Formula; System; Theory; Remark; Zinc-67 quadrupolar coupling C_Q [MHz]
low-density a-InGaZnO4 (ρ = 4.75 g/cm³); "Zn atom (bonded to 4 O; to 5 O without the defect; 2.50 Å from the defect) at an O vacancy (charge 0; the missing O was bonded to 1 In, 2 Ga and 1 Zn; nearest metals Ga at 1.6 Å, In at 2.1 Å, Ga at 2.2 Å, Zn at 2.5 Å and Ga at 2.9 Å)"; LAK on r²SCAN geometries; "such values missed their lab check; a learned potential made the glass"; -23.4